| Formula | System | Method | Remark | E_seg at the TiN fracture surface vs. a bulk RuAl substitutional site (negative = bound) [eV] |
|---|---|---|---|---|
| Cu substituting for Al at the coincidence interface of RuAl(110) with N-terminated TiN(111) | one solute atom per 1.64 nm², matched at 13:21 surface cells, rotated by 11.3°, TiN strained by 1.7% and -1.2% | r²SCAN | not checked against measurements; an idealized interface, with no sites tried inside the TiN; the host has moments that may be an artifact; may not be fully relaxed | 0.69 |